DFT results

GaAl3As2Sb2 in Pm; DFT (r2SCAN); mean bond length at the Sb site for 4-fold coordination: 2.645 angstrom
NiPd₅ in P4/mmm, (1 0 1) slab, 7.9 Å thick film; DFT (r2SCAN); WF: 4.7 eV
IrSr₅Ba₄ in I4/mmm, neutral interstitial strontium, supercell size: 30 atoms; r²SCAN+SOC; N(E) within ~0.4 eV of E_F: 1.111 states/eV per atom
HgGeSe in Pmn21, (110) surface, 9.9 Å film; DFT-PBEsol; surface energy σ: 0.3 J m-2
ordered In₀.₂Al₀.₆Ga₀.₂Sb in Cm; DFT (r2SCAN) (remark: doubtful); absorption index k at 589 nm: 0.692
Zr2W2C3 in R-3m, Fe substituting for W, 1 in 8; DFT (r2SCAN); lattice parameter a: 3.171 angstrom; c lattice constant: 30.43 angstrom; average bond length at the dopant site (3 nearest neighbors): 2.072 angstrom; ΔV_atom/V_atom: -0.366 %
Cu2Sb3 in R-3c; SevenNet-0 (machine-learned potential); ΔE_f: 0.1 eV/atom
Mg2Zn3STe4 in R3m; DFT (LDA); elastic stiffness constant C13: 32.79 GPa; elastic stiffness constant C33: 84.43 GPa; elastic stiffness constant C44: 15.82 GPa; Poisson's ratio (Hill): 0.334; isotropic aggregate V_P: 4.024 km s⁻¹; polycrystalline shear wave velocity: 2.009 km s⁻¹
Co₆NbTi in Fm3̄m, neutral hydrogen interstitial, supercell size: 32 atoms, reference: pure elements; TM (remark: doubtful: it includes the strain energy of another functional's geometry); ΔE_f: -0.4 eV
NiPtRuIrSi₄ in Ima2; PET-OMat-S (machine-learned potential); highest Γ-point phonon frequency of the simulation cell: 430.6 cm⁻¹; energy of mixing ΔE_mix (reference states: Ir₂PtNiSi₄ and Ru₂PtNiSi₄, both in space group Amm2): -6.748 meV/atom
ordered Ta₁.₂₅Nb₀.₇₅C in Cm, neutral vacancy on the niobium sublattice (site 1 of 3), supercell size: 36 atoms, reference: pure elements; hybrid DFT (HSE06) (remark: doubtful: it includes the strain energy of another functional's geometry); ΔE_f: 5.5 eV
Sn₂AlBa₃O₉ in P3̄m1; DFT (r2SCAN); lattice parameter a: 5.742 angstrom; c lattice constant: 7.043 angstrom